{"formula": "wurtzite GaN", "sg": "P63mc", "case": "Al on Ga's site next to B on Ga's site, charge +1, spin 1/2, about Cs symmetry, nucleus: Al with 4 N at 1.88 to 1.89 Å, part of the defect, 1.89 Å from the atom with the most spin", "xc": "HSE06 hybrid DFT", "remark": "the isotropic part lacks core polarization", "²⁷Al Fermi contact coupling A_iso [MHz]": -28.6, "b(²⁷Al) = (A_∥ − A_iso)/2 [MHz]": 1.12}
{"formula": "pristine 4H-SiC(11-20) slab after HCl adsorption at 11.2 per nm²", "case": "1.07 nm² supercell", "xc": "rev-vdW-DF2//r²SCAN+rVV10", "remark": "a rebuilt layer, which a real surface needn't reach; r2SCAN+rVV10 missed its lab check on level shifts", "change in the vacuum level from the unmodified surface, with potentials aligned deep in the slab [eV]": 0.75}
{"formula": "adsorbed Rh(CH2CHCH2)3 on Rh(111)", "xc": "optB88-vdW//rev-vdW-DF2", "remark": "the same calculation in rev-vdW-DF2 missed its lab check on binding energies", "G_ads (harmonic), 10 Pa, 200 °C [eV]": -0.55, "G_ads (harmonic), 10 Pa, 300 °C [eV]": -0.27, "G_ads (harmonic), 10 Pa, 400 °C [eV]": 0.01}
{"formula": "bixbyite In2O3", "sg": "Ia-3", "case": "Mg on In's site next to Zr on In's site, charge +1, spin 1/2, on the In site with 6 O at a mean 2.18 Å and the In site with 6 O at a mean 2.19 Å, about C1 symmetry, nucleus: Mg with 6 O at 2.12 to 2.20 Å, part of the defect, 2.19 Å from the atom with the most spin", "xc": "HSE06 hybrid DFT", "remark": "the isotropic part lacks core polarization", "smallest-magnitude principal value of the ²⁵Mg hyperfine tensor [MHz]": 1.56, "intermediate-magnitude principal value of the ²⁵Mg hyperfine tensor [MHz]": 2.23, "largest-magnitude ²⁵Mg A-tensor eigenvalue [MHz]": 2.23}
{"formula": "gas-phase ligand exchange Cu(P(CH3)3)(acac) + AlCl3 → Cu(P(CH3)3)Cl + Al(acac)Cl2", "case": "acac: acetylacetonate", "xc": "transition-state theory with Eckart tunneling on ωB97M-V//ωB97X-D3(BJ)", "remark": "not checked against measurements; in ωB97M-V at 300 °C it's limited by collisions, so only an upper bound; a lower saddle may exist; overstated, as the saddle lies below the reactants", "log₁₀[k_∞(100 °C)/(cm³ molec⁻¹ s⁻¹)]": -9.6, "log₁₀[k_∞(200 °C)/(cm³ molec⁻¹ s⁻¹)]": -9.6, "log₁₀[k_∞(300 °C)/(cm³ molec⁻¹ s⁻¹)]": -9.5, "log₁₀[k_∞(400 °C)/(cm³ molec⁻¹ s⁻¹)]": -9.5}
{"formula": "Si vacancy near the SiO2/Si0.75Ge0.25(110) interface (Si0.75Ge0.25 strained to Si)", "case": "8.5 Å into Si0.75Ge0.25 from interface 2, local environment 1 Ge + 3 Si", "xc": "TASK", "remark": "one site in one model; a nearby site is lower; a lower state of another sort isn't counted; the same calculation in HSE06 missed its lab check", "E_t − E_v (0/-1), Si0.75Ge0.25 [eV]": 0.41, "E_t − E_v (-1/-2), Si0.75Ge0.25 [eV]": 0.76}
{"formula": "wurtzite AlN", "sg": "P63mc", "case": "Hf on Al's site next to Si on Al's site, charge -1, spin 1/2, about Cs symmetry, nucleus: Al with 4 N at 1.88 to 1.90 Å, 5.5 Å from the atom with the most spin, mean of 2 alike", "xc": "PBEsol on HSE06 geometries", "remark": "the isotropic part lacks core polarization", "²⁷Al Fermi contact coupling A_iso [MHz]": 8.82, "b(²⁷Al) = (A_∥ − A_iso)/2 [MHz]": 0.47}
{"formula": "a-HfO2/a-InGaZn4O7 stack", "case": "Ga atom (bonded to 3 O at 1.86 to 1.89 Å and 1 N at 1.93 Å; bonded to the added N; 0.4 Å into the amorphous InGaZn4O7 from the interface) at an O vacancy with added N (charge +1; 0.2 Å into the amorphous HfO2 from the interface) in a stack", "xc": "PBEsol ΔSCF on HSE06 geometries", "remark": "atoms' shifts narrowly missed their lab check; one small model of the interface", "ΔBE(Ga 2p) vs. the interior mean of defect-free amorphous InGaZn4O7 [eV]": -0.22, "initial-state component of the Ga 2p binding-energy shift, referenced to the average peak position inside the pristine a-InGaZn4O7 [eV]": -0.01, "total minus initial-state Ga 2p BE shift, both measured from the mean line inside the amorphous InGaZn4O7 with the defect absent [eV]": -0.21}
{"formula": "α-cristobalite SiO2(101) with 4.9 single silanols per nm²", "case": "band of the bend of OH bonded to Si (the lower in wavenumber of 2 such; one mode per cell) at the reacting site after the step Hf-O-H* + InMe3 → Hf-O-InMe2* + CH4 (earlier: HfCl4 binds at O-H and loses Cl as HCl, then H2O replaces the grafted group's Cl with OH, releasing HCl (three times)), 1.6 nm² cell", "xc": "rev-vdW-DF2", "remark": "such values missed their lab check in r2SCAN+rVV10; the product may have lower forms", "wave number (harmonic) [cm^-1]": 1019}
{"formula": "(110)-oriented silicon in which every top surface atom carries one H atom", "case": "etch step (*Si)(*SiH)2Si• + IF5(g) → (*Si)(*SiH)2SiF + IF4(g) (the dangling bond taking F from IF5), cell area 1.25 nm²", "xc": "HSE06-D3(BJ)//r²SCAN+rVV10", "remark": "this method missed its lab check on barriers; a state is metallic, and so sensitive to the k-mesh; its electronic state is in doubt; semilocal DFT tends to lower or remove radicals' barriers", "backward activation energy E_a,b (adsorbed products as reference) [eV]": 1.94, "effective activation energy E_a,eff (largest rise from any state to any subsequent state, desorption included) [eV]": 0.37}
{"formula": "reaction SiH2I2* → SiHI2* + H* on Si-terminated CoSi2(111) precovered with 1.8 PF3 per nm²", "case": "supercell area of 1.12 nm²", "xc": "RPBE//rev-vdW-DF2", "remark": "the reactant is unbound in this method, so this means little", "forward activation barrier from the adsorbed reactant [eV]": 0.63}
{"formula": "hydroxylated monoclinic ZrO2(-111), with 4.5 bridging OH per nm²", "case": "surface O atom (bonded to 3 Zr, and to Hf of the adsorbate; 0.7 Å below the adsorbate-free surface's top heavy atom) beside intact adsorbed HfCp2Cl2, coverage 0.75 per nm²", "xc": "r²SCAN ΔSCF on r²SCAN+rVV10 geometries", "remark": "its lab check passed, but had no case like this; partly dissociated, with a bond stretched by over 18%; at best metastable, as a reacted form is lower; a bond of the surface opens", "O 1s BE (vs. E_vac of the adsorbate-free surface, one-point calibration to experiment) [eV]": 534.57, "XPS chemical shift of O 1s from the substrate component [eV]": -0.09, "initial-state term of ΔE_B(O 1s) relative to the substrate line [eV]": 0.05, "screening component of the substrate-referenced oxygen 1s binding-energy shift [eV]": -0.14}
{"formula": "(21-31) twin boundary in hcp Ru with F solute", "case": "one solute per 0.93 nm² of boundary area", "xc": "r2SCAN meta-GGA", "remark": "only its sign was checked against measurements; the host has moments that may be an artifact", "Rice-Wang embrittlement energy per solute atom, signed negative for embrittlers and positive for cohesion enhancers, solute not redistributed after cleavage [eV]": -3.08, "change in work of separation per unit area (solute left in its as-cleaved position) [J/m^2]": -0.53}
{"formula": "freestanding (100)-oriented tetragonal HfO2 (P42/nmc) thin film with a thickness of 8 cation layers", "case": "indexing cell: 3.6 × 3.6 × 5.2 Å, surface substitution: O → 2 F, count on each face: 1 per 37 Å² cell", "xc": "LDA on r²SCAN+rVV10 geometries", "remark": "not checked against measurements; it may have no barrier to the lower form; only metastable", "surface formation energy (mean of both faces, relative to the crystal and free HF and H2O at 0 K) [J/m^2]": 0.46, "absolute difference in E_vac between the top and bottom surfaces [eV]": 0.00}
{"formula": "aqueous cleavage of the Si-O bond of a SiF-O corner of the Si4O6 cage, with H on the other corners (cluster model of SiO2), by H3PO4", "case": "extra explicit waters: 3, etchant: 1 M, mechanism: associative", "xc": "LC-ωPBE-D3(BJ)/SMD//B3LYP-D4", "remark": "this method missed its lab check", "ΔG(INT1, adduct) at 25 °C relative to separated reactants [kJ/mol]": 11.3}
{"formula": "amorphous In-Ga-Zn-O (In:Ga:Zn = 2:1:2)", "case": "Ga atom (neighbours O at 1.86, 1.88, 1.90, 1.98 and 2.33 Å; nearest metal Zn at 2.85 Å), defect-free, melt-quenched sample 5", "xc": "LAK ΔSCF on r²SCAN geometries", "remark": "not checked against measurements; a learned potential made the glass", "E_B(Ga 2p) − ⟨E_B(Ga 2p, defect-free film)⟩ [eV]": -0.13}
{"formula": "ordered Ga0.875Al0.125As", "sg": "F-43m", "case": "platinum dopant on an aluminum site (PtAl), ordered phase of the alloy", "xc": "r2SCAN meta-GGA", "QTAIM charge of the Pt atom with the defect in the 0 charge state [e]": -0.38, "QTAIM charge of the Pt atom with the defect in the -1 charge state [e]": -0.40, "QTAIM charge of the Pt atom with the defect in the -2 charge state [e]": -0.49}
{"formula": "gas-phase ion-pair formation e⁻ + LaH(OEt)2 → LaH(OEt)⁺ + OEt⁻ + e⁻", "xc": "B2GP-PLYP-D3(BJ)//ωB97X-D3(BJ)", "remark": "not checked against measurements", "E_th (thermochemical, 0 K) [eV]": 8.26}
{"formula": "β-Ga2O3", "case": "aluminum-germanium pair (AlGa–GeGa), charge +1, on the Ga site with 6 O at 1.94 to 2.07 Å and the Ga site with 4 O at 1.84 to 1.87 Å, atom: Ge with 4 O at 1.77 to 1.78 Å, part of the defect", "xc": "HSE06 ΔSCF on r²SCAN geometries", "remark": "such values missed their lab check", "Ge 2p core-level shift with respect to Ge_Ga in the +1 charge state [eV]": -0.01}
{"formula": "adsorbed CCHC on Ir(100)", "xc": "optB88-vdW//rev-vdW-DF2", "remark": "the same calculation in rev-vdW-DF2 missed its lab check", "formation energy relative to CH4(g) and H2(g) [eV]": 3.87}
{"formula": "rhombohedral LaAlO3", "sg": "R-3c", "case": "Si on Al's site next to a vacancy of La, in its lowest form at each charge", "xc": "HSE06 hybrid DFT", "remark": "rough, as the host's stress is far from linear; the supercell may bias an open shell's anisotropy; its two charges lie on unlike sites or axes; not checked against measurements", "ε(-1/-2) − E_VBM at ΔV/V = -1.5% (hydrostatic) [eV]": 0.672, "ε(-1/-2) − E_VBM at ΔV/V = +1.5% (hydrostatic) [eV]": 0.693, "ε(-1/-2) − E_VBM at +2% biaxial (001) strain [eV]": 0.711, "ε(-1/-2) − E_VBM for the lowest-energy orientation under [100] uniaxial stress at -1% strain [eV]": 0.600}
{"formula": "•Ga≡N3 defect near the interface of SiO2 on polar-face GaN", "case": "0.7 Å into the GaN from interface 1, the Ga face, (0001), of GaN against SiO2, total charge 0, reaction: Ga-H → bare Ga + H on a nearby anion", "xc": "r²SCAN + harmonic transition-state theory", "remark": "one path at one site in one model; more than one step, with one saddle converged; only H's modes are counted; no tunnelling; not checked against measurements", "k_H/k_D for the forward reaction at 125 °C": 1.8, "k_H/k_D for the forward reaction at 400 °C": 1.6, "deuterium kinetic isotope effect (k_H/k_D) for the backward reaction at 125 °C": 3.4, "deuterium kinetic isotope effect (k_H/k_D) for the backward reaction at 400 °C": 2.2}
{"formula": "Pca2₁ ZrO2 with Ba on 6.25% and Ta on 12.5% of the cation sites", "case": "zero pressure, single Zr26Ta4Ba2O64 SQS realization, lowest switching path found with all atoms free to move independently, 32 f.u.", "xc": "r2SCAN meta-GGA", "remark": "not checked against measurements", "ferroelectric switching barrier [meV per formula unit]": 0.5}
{"formula": "reaction NiCp(NO)(g) + 1/2 Si2H6(g) → NiSi(s) + 4/5 CpH(g) + CO(g) + 1/10 H2(g) + NH3(g)", "xc": "rev-vdW-DF2", "remark": "this method missed its lab check, putting depositions too far uphill", "ΔE_el for the reaction [eV]": -2.90, "reaction free energy ΔG(T = 200 °C, p_i = 1 bar for each gas) [eV]": -3.71, "reaction free energy ΔG(T = 300 °C, p_i = 1 bar for each gas) [eV]": -3.91, "reaction free energy ΔG(T = 400 °C, p_i = 1 bar for each gas) [eV]": -4.10}
{"formula": "pristine anatase TiO2(101)", "case": "ordered monolayer of the carboxylic acid C12H25NO2 (R-COOH → RCOO* + H*, R = 11-aminoundecyl, H* on a surface anion), 2.58 molecules/nm², 1 per cell", "xc": "rev-vdW-DF2", "number of gauche defects in the tails [per cell]": 0, "avg. no. of bonds to substrate [per molecule]": 2, "mean bond length between adsorbate O and surface Ti [Å]": 2.08}
{"formula": "one B atom on free-standing monolayer H-phase WSe2 with the closest cross-face pair of Se vacancies", "xc": "rev-vdW-DF2 on r²SCAN+rVV10 geometries", "remark": "r2SCAN+rVV10 missed the one such barrier measured; bonds of the sheet break open; only between two bound sites, not for getting free; leaving the opening costs more; partly strain, at r2SCAN+rVV10's lattice constant", "energy barrier for passing through the sheet from the landing site [eV]": 0.51}
{"formula": "non-crystalline In-Ga oxide of metal composition In:Ga = 1:5", "case": "O atom (neighbours Ga at 1.86 Å (which has 4 O), Ga at 1.88 Å (4 O), Ga at 1.96 Å (3 O); 2.9 Å from the defect) at an O vacancy (charge 0; the missing O was bonded to 3 Ga; nearest metals Ga at 1.4 Å, Ga at 1.5 Å, Ga at 2.3 Å, Ga at 2.7 Å and Ga at 3.4 Å), spectral broadening 1 eV, measured ZnO peak used as the energy calibration standard", "xc": "LAK with a full core hole on r²SCAN geometries", "remark": "not checked against measurements; a learned potential made the glass; includes a lasting rearrangement of the glass", "O K-edge absorption cross section at the 1st of 3 peaks [Mb]": 1.38, "σ_abs at O K-edge peak 2 of 3 [Mb]": 0.39, "O K-edge XANES intensity at the top of peak 3 of 3 (as a cross section) [Mb]": 0.38}
{"formula": "ordered Hf0.5Zr0.5O2", "sg": "Pc", "case": "scandium-strontium pair (ScHf–SrHf), polar orthorhombic phase, Hf and Zr in alternate (001) planes, charge -1, atom: Sc with 8 O at 2.00 to 2.71 Å, part of the defect", "xc": "r2SCAN meta-GGA", "ground-state q_Bader(Sc) [e]": 2.09}
{"formula": "N diffusing outward at the Cu(100) surface", "case": "least strongly bound atom of the N adlayer (5.1 nm⁻², 3 per cell), from its lowest-energy site within 2.15 Å below the surface to its lowest-energy adsorption site, other adatoms remaining on the surface", "xc": "r²SCAN+rVV10 + harmonic transition-state theory on rescaled rev-vdW-DF2 geometries and vibrations", "remark": "not checked against measurements", "rate constant at 200 °C expressed as log₁₀(k/s⁻¹)": 7.6, "rate constant at 300 °C expressed as log₁₀(k/s⁻¹)": 8.6, "rate constant at 400 °C expressed as log₁₀(k/s⁻¹)": 9.2}
{"formula": "reaction MoO2I2* + B* → MoO2I* + BI* on Mo(110) precovered with 23.2 B per nm²", "case": "supercell area of 1.12 nm²", "xc": "r²SCAN+rVV10//rev-vdW-DF2", "remark": "the same calculation in rev-vdW-DF2 missed its lab check on clean surfaces' barriers; the path may rise further; only an estimate, as no saddle converged", "activation energy relative to the separately adsorbed reactants [eV]": 0.69}
{"formula": "non-crystalline In-Ga oxide of metal composition In:Ga = 1:2", "case": "In atom (with a share of the trapped electrons; neighbours O at 2.06, 2.13, 2.15 and 2.45 Å; nearest metal Ga at 2.82 Å; 1.82 Å from the defect) at an O vacancy (charge 0; the missing O was bonded to 2 In and 2 Ga; nearest metals Ga at 1.5 Å, In at 1.8 Å, In at 2.2 Å, Ga at 2.5 Å and Ga at 3.7 Å)", "xc": "r2SCAN meta-GGA", "remark": "a learned potential made the glass", "increase in s-electron count within the atomic sphere relative to the same atom without the defect": 0.06}
{"formula": "non-crystalline Ga-Zn oxide of metal composition Ga:Zn = 2:1", "case": "Ga atom (neighbours O at 1.84, 1.84, 1.84 and 1.92 Å; nearest metal Ga at 3.03 Å; 4.82 Å from the defect) at an O vacancy (charge +1; the missing O was bonded to 2 Ga and 1 Zn; nearest metals Ga at 1.7 Å, Ga at 1.8 Å, Zn at 2.1 Å, Zn at 3.1 Å and Ga at 3.3 Å)", "xc": "r2SCAN meta-GGA", "remark": "not checked against measurements; a learned potential made the glass; this method's Ga and In couplings were 30 to 70% too small in two measured radicals; the isotropic part lacks core polarization; this form is never the stable one in HSE06", "⁶⁹Ga isotropic hyperfine coupling constant [MHz]": 91.2, "principal ⁶⁹Ga hyperfine coupling constant of smallest magnitude [MHz]": 89.3, "intermediate-magnitude ⁶⁹Ga A-tensor principal component [MHz]": 89.6, "largest-magnitude principal value of the ⁶⁹Ga hyperfine tensor [MHz]": 94.8}